Computed values

Calculations on D024 HfPt₃ (space group P6₃/mmc, No. 194) with DFT (r2SCAN) yield a magnetic moment of 0.00 μB per atom.
With DFT (r2SCAN), we obtain for the iron indium rhenium oxide FeInReO₆ (space group P4̄2₁m, No. 113) a magnetic moment of 0.00 μB per atom.
With r2SCAN+rVV10, we obtain for the barium tungsten carbide BaWC₂ (space group Cm, No. 8) (remark: the magnetic order is undecided) a magnetic moment of 0.02 μB per atom.
With DFT (r2SCAN), we obtain for the gallium tantalum oxide GaTaO₂ (space group P6̄m2, No. 187) a magnetic moment of 0.00 μB per atom.
Calculations on ZnNiSb2S5 (space group P2/c) with r2SCAN+rVV10 yield a magnetic moment of 0.00 μB per atom.
Calculations on GeMoO4 (space group I41md) with r2SCAN+U yield a magnetic moment of 0.33 μB per atom.
Calculations on LaHfO₂(AsO₄) (space group P2₁/c, No. 14) with r2SCAN+rVV10 yield a magnetic moment of 0.00 μB per atom.
Calculations on the barium vanadium sulfide BaVS₃ (space group Cmcm, No. 63) with r2SCAN+rVV10 (remark: the magnetic order is undecided) yield a magnetic moment of 0.00 μB per atom.